DFT results

Formula, Method, Most stable charge with Fermi level in mid gap [e]
N adsorbed on free-standing monolayer 1T-PtS₂, rev-vdW-DF2, 0.00